DFT results

compound	space group	case	method	remark	result
ilmenite-type O$_{3}$SiZn	-	Rh atom occupying a Si lattice site (Rh$_{Si}$), 1 in every 8 substituted	r2SCAN+D3(BJ)-ATM	-	net spin moment of the cell 1 μB; largest spin moment on one atom 0.503 μB
Br$_{2}$Cs$_{2}$I$_{4}$Nb	I4/mmm	Fe atom occupying a Nb lattice site (Fe$_{Nb}$), 1 in every 4 substituted	HSEsol	-	net spin moment of the cell 3 μB; largest spin moment on one atom 4.040 μB
wolframite-type MoNiO$_{4}$	-	Hf atom occupying a Mo lattice site (Hf$_{Mo}$), 1 in every 4 substituted	HSE06	not the ground state	net spin moment of the cell 6 μB; largest spin moment on one atom 1.649 μB
Al$_{2}$Ga$_{6}$N$_{5}$P$_{3}$	Pm	C atom occupying a P lattice site (C$_{P}$) (site 1 of 3), 1 in every 6 substituted	TM	doubtful	net spin moment of the cell 0.111 μB; largest spin moment on one atom 0.042 μB
monoclinic Cu$_{2}$S$_{3}$Si	Cc	Cr atom occupying a Cu lattice site (Cr$_{Cu}$) (site 1 of 2), 25% Cr substitution	PBEsol+SOC	-	net spin moment of the cell 5 μB; largest spin moment on one atom 3.889 μB; largest orbital moment on one atom, in size 0.011 μB
Ga2SeS	-	neutral S-on-Ga antisite (next to 1 Ga, 2 S and 1 Se) in a sheet, 32-atom cell	LDA	-	net spin moment of the cell 1 μB; largest spin moment on one atom 0.246 μB
stannite-type CdCu$_{2}$GeTe$_{4}$	-	Mn atom occupying a Cd lattice site (Mn$_{Cd}$), 1 in every 5 substituted	r2SCAN+rVV10	-	net spin moment of the cell 5 μB; largest spin moment on one atom 4.520 μB
chalcopyrite CdSiAs2	I-42d	Sc substituting for Cd, 1 in 8	PBEsol	doubtful: the moment doesn't fit the electron count, so bands are partly filled on this k-mesh	net spin moment of the cell 0.703 μB; largest spin moment on one atom 0.242 μB